PBEsol predicts that an atomically thin sheet of MgO has a mean distance to the nearest neighbour of 2.033 Å, a height between the outermost atoms of 2.210 Å, a lattice constant a of 2.874 Å and a mean distance from the Mg site to its 3 nearest neighbours of 2.033 Å.